1L-NbOBr2 in the NbOI2-type phase, uniform polarization reversal at fixed lattice, s is the path length over all atoms | r²SCAN+rVV10 (remark: not checked against measurements) | energy relative to the start at s = 0.04 Å: 3.0 meV per 8-atom cell | energy relative to the start at s = 0.08 Å: 10.5 meV per 8-atom cell | energy relative to the start at s = 0.13 Å: 16.3 meV per 8-atom cell | energy relative to the start at s = 0.2 Å: 9.4 meV per 8-atom cell | energy relative to the start at s = 0.25 Å: 7.1 meV per 8-atom cell